Computed values

With HSE06, we obtain for Pd2Ni4ZnCd5 (I4/mmm) (at 4.5 GPa) a density of states within about 0.4 eV of the Fermi level of 0.272 states/eV per atom.